Rb4Co7Ge2 in R-3m; PBE; formation energy 0.56 eV/atom